Calculations on HfWO4 [Pc] with r2SCAN yield a minimum first-shell coordination distance d_min of W of 1.991 Å and a longest W bond length in the first coordination shell of 2.177 Å.
With PBEsol, we obtain for monoclinic MoWGeSi3 [Pm] a minimum first-shell coordination distance d_min of W of 2.591 Å and a longest W bond length in the first coordination shell of 2.719 Å.
With r2SCAN, we obtain for monoclinic Pt2MoW [Pm] a minimum first-shell coordination distance d_min of W of 2.714 Å and a longest W bond length in the first coordination shell of 2.933 Å.
With PBEsol, we obtain for monoclinic MoW3Si8 [P2/m] a minimum first-shell coordination distance d_min of W of 2.601 Å and a longest W bond length in the first coordination shell of 2.618 Å.
With PBE, we obtain for tetragonal WO3 [P4/nmm] (remark: doubtful) a minimum first-shell coordination distance d_min of W of 1.751 Å.
Calculations on AlW3Mo4 [P2] with r2SCAN yield a minimum first-shell coordination distance d_min of W of 2.687 Å and a longest W bond length in the first coordination shell of 2.760 Å.
With PBE+D3(BJ), we obtain for monoclinic WNbN2Cl2 [Cm] a minimum first-shell coordination distance d_min of W of 1.980 Å and a longest W bond length in the first coordination shell of 1.989 Å.
Calculations on monoclinic MoW2GeSi5 [Cm] with r2SCAN yield a minimum first-shell coordination distance d_min of W of 2.576 Å and a longest W bond length in the first coordination shell of 2.662 Å.
With r2SCAN, we obtain for monoclinic W3GeSi5 [Cm] a minimum first-shell coordination distance d_min of W of 2.592 Å and a longest W bond length in the first coordination shell of 2.686 Å.
With PBE+D3(BJ), we obtain for W4SeTe7 [Pm] a minimum first-shell coordination distance d_min of W of 2.636 Å and a longest W bond length in the first coordination shell of 2.875 Å.
With r²SCAN+D3(BJ), we obtain for monoclinic W5S6Se4 [Cm] a minimum first-shell coordination distance d_min of W of 2.393 Å and a longest W bond length in the first coordination shell of 2.535 Å.
With PBEsol, we obtain for tetragonal W2CaBaO8 [I-4] (remark: doubtful) a minimum first-shell coordination distance d_min of W of 1.783 Å.
With PBE, we obtain for SnWO5 [Pm] (+1.8% shear strain between [100] and [010]) a minimum first-shell coordination distance d_min of W of 1.809 Å and a longest W bond length in the first coordination shell of 2.074 Å.
With PBE+D3(BJ), we obtain for W2Mo2S3Se5 [Pm] a minimum first-shell coordination distance d_min of W of 2.399 Å and a longest W bond length in the first coordination shell of 2.538 Å.